compound  symmetry  case  functional  remark  result
ZrN  Fm-3m  dissolved Ru, rich limits set by the pure elements or spontaneous vacancies, ignoring other compounds  PBEsol on r2SCAN geometries  the same calculation in r2SCAN missed its lab check; this route is in doubt  Q (V_Zr mechanism, equilibrium, Zr-rich, from the most stable site) 6.42 eV; activation energy for Zr-vacancy-mediated diffusion at equilibrium under N-rich conditions, referenced to the most stable site 2.60 eV
ZrB$_{2}$  #191  Al impurity, element-rich limits at μ$_{i}$ = μ$_{i}$(pure element) or where a vacancy formation energy reaches zero, other compounds neglected  RPBE on r2SCAN geometries  the same calculation in r2SCAN missed its lab check; may not be converged with the cell's size; this route is in doubt  Q (V_Zr mechanism, equilibrium, Zr-rich, from the most stable site) 11.33 eV; activation energy for Zr-vacancy-mediated diffusion at equilibrium under B-rich conditions, referenced to the most stable site 6.76 eV